First-principles data

* H-transfer step AlH(N(CH3)2)* → Al(N(CH3)2)* + H* on the Al-terminated Ni2Al3(10-11) surface: harmonic transition-state theory on r2SCAN+rVV10//rev-vdW-DF2 (remark: the same calculation in rev-vdW-DF2 missed its lab check on barriers; an earlier saddle may be higher) decadic logarithm of the forward rate coefficient in s⁻¹ at 200 °C 6.6, decadic logarithm of the forward rate coefficient in s⁻¹ at 300 °C 7.7, decadic logarithm of the forward rate coefficient in s⁻¹ at 400 °C 8.5, log₁₀(k_−1/s⁻¹), reverse step, per site with θ = 1 for each reacting adsorbate, T = 300 °C 8.4
* the reaction Mo(CH2CHCH2)4* → Mo(CH2CHCH2)3(CH2CHCH)* + H* on Mo(110) precovered with 11.4 O per nm², 1.75 nm² cell: harmonic transition-state theory on rev-vdW-DF2 (remark: this method missed its lab check on clean surfaces' barriers; the layer has a lower arrangement that the search missed; the layer rearranges into a higher form than its reference, and a lower one may exist; a lower path may have been missed; may be too fast, as any rise to the separated fragments isn't counted) decadic logarithm of the forward rate coefficient in s⁻¹ at 200 °C 0.3, decadic logarithm of the forward rate coefficient in s⁻¹ at 300 °C 2.5, decadic logarithm of the forward rate coefficient in s⁻¹ at 400 °C 4.2, log10 of the unblocked reaction probability per gas-surface encounter at 300 °C (no blocking by the layer) -5.8
* AlHF(ads) → AlH(ads) + F(ads) on the Pt(111) surface: harmonic transition-state theory on rev-vdW-DF2 (remark: this method missed its lab check on barriers; the saddle has no imaginary mode on a rigid slab) decadic logarithm of the forward rate coefficient in s⁻¹ at 200 °C -4.6, decadic logarithm of the forward rate coefficient in s⁻¹ at 300 °C -1.7, decadic logarithm of the forward rate coefficient in s⁻¹ at 400 °C 0.3, log₁₀(k_−1/s⁻¹), reverse step, per site with θ = 1 for each reacting adsorbate, T = 300 °C 11.0
* the reaction Cu(P(CH3)3)(acac)* + O* → Cu(P(CH3)3)* + CH3C(O)2CHC(CH3)O* on Cu(111), acac: acetylacetonate: harmonic transition-state theory on optB88-vdW//rev-vdW-DF2 (remark: the same calculation in rev-vdW-DF2 missed its lab check on barriers; the saddle is only one stage's, and another may be higher; DFT didn't follow the whole path) 200 °C forward rate constant per site at unit coverages, log10(k/s⁻¹) 2.0, 300 °C forward rate constant per site at unit coverages, log10(k/s⁻¹) 3.5, 400 °C forward rate constant per site at unit coverages, log10(k/s⁻¹) 4.6, log₁₀(k_−1/s⁻¹), reverse step, per site with θ = 1 for each reacting adsorbate, T = 300 °C 11.2